First-principles data

| crystal | space group | functional | result |
|---|---|---|---|
| FeTiSbO6 | P42nm | r²SCAN+U | density 5.44 g/cc; decomposition energy (negative if stable) 6 meV atom⁻¹ |
| Y3ZnC3 | P4/mmm | r²SCAN+D4 | density 5.26 g/cc; decomposition energy (negative if stable) 186 meV atom⁻¹; total density of states (TDOS) at E_F 0.36 per eV per atom |
| GdHCl2 | P63/mmc | r²SCAN+rVV10 | density 4.75 g/cc; decomposition energy (negative if stable) -34 meV atom⁻¹; energy of cohesion 4.40 eV per atom |
| Li6CdPb | R-3m | r²SCAN+rVV10 | density 4.12 g/cc; decomposition energy (negative if stable) 20 meV atom⁻¹; energy of cohesion 2.04 eV per atom; total density of states (TDOS) at E_F 0.33 per eV per atom |